First-principles data

fifth intermediate in the aqueous cleavage of the Ge-O bond of Ge(OH)2F-OSiH3 (a cluster model of SiGe's oxide) by HF with H3O⁺, 3 further explicit waters, etchant at 1 mol/L, its parts already together, associative path; at this point: adduct | ωB97M-V/SMD//B3LYP-D4 | Ge-O Wiberg bond order (bond to the leaving group) 0.44 | intrinsic atomic orbital charge on the central Ge 1.79 e | intrinsic atomic orbital charge on the leaving O -0.83 e
gaseous [InCl3]2, name: indium trichloride dimer | ωB97X-D3(BJ) | In-In distance 3.515 Å | shortest In-Cl distance 2.284 Å